First-principles data

| Crystal | Space group | Case | Method | Remark | Result | observed |
|---|---|---|---|---|---|---|
| KBaRu2O6 | Pmmm | - | r2SCAN | - | magnetization M 0.49 μ_B/atom | - |
| Pt₅Si | P-1, no. 2 | - | HSE12s | - | electronic DOS in a window of about ±0.4 eV centered on the Fermi energy 0.541 states/eV per atom | - |
| K3Sc3Se2STe3 | Cm | - | optB88-vdW | doubtful | conduction-band effective mass 0.65 m0 | - |
| scandium(III) selenide | R-3c, no. 167 | - | DD-r²SCANH+SOC | - | calculated bandgap energy 1.99 eV | Sc2Se3 (Fddd): band gap = 2.13 eV |
| GeV₅ | Cmmm, no. 65 | - | OFR2 | doubtful: it includes the strain energy of another functional's geometry | formation energy per atom -0.20 eV per atom | - |
| Sc2Co3Ir3B4 | Cmmm | - | GAM | - | formation energy per atom -0.37 eV per atom | - |
| Pb3HgTe4 | Pm | - | HSE03 | - | calculated bandgap energy 0.75 eV | - |
| Sc2HfCu | P4/mmm | +0.5% uniaxial strain along [001] | HSE12s+SOC | - | electronic DOS in a window of about ±0.2 eV centered on the Fermi energy 0.912 states/eV per atom; average v_F 2.762 10⁵ m/s; strain energy 0.231 meV atom⁻¹; applied uniaxial stress (σ > 0 for tension) 0.527 GPa | - |
| CoAl2Cu | P4/mmm | - | HSE06 | doubtful | V/N 12.4 Å^3/atom | - |
| MgAl5 | P-6m2 | - | mBEEF | - | electronic DOS in a window of about ±0.2 eV centered on the Fermi energy 0.418 states/eV per atom | - |
| BaZn2Si | R-3m | - | HSE06 | - | calculated bandgap energy 0.00 eV | - |
| GaInNa₂Se₄ | I-4, no. 82 | at 0.5 GPa | PET-OMat-S (machine-learned potential) | - | V/N 29.1 Å^3/atom | - |
| Ir₃Rh | P4/mmm, no. 123 | - | r2SCAN | - | resistivity ρ at 300 K 5.7 μΩ cm | - |
| HfIrPdSc | F-43m, no. 216 | - | HSE06 | - | formation energy per atom -1.05 eV per atom | - |
| AgCsH₃ | I4/mmm, no. 139 | - | r2SCAN | - | hole conductivity effective mass (directional harmonic mean) 0.608 m0; G_H 7.58 GPa; Young's modulus (Voigt–Reuss–Hill average) 19.12 GPa; C11 25.78 GPa; C12 1.93 GPa | - |
| β-LiAl | Fd-3m | +1.5% biaxial strain in the (110) plane | HSE12 | doubtful: the k-mesh, or the interpolation on it, may be too coarse | electronic DOS in a window of about ±0.2 eV centered on the Fermi energy 0.106 states/eV per atom | - |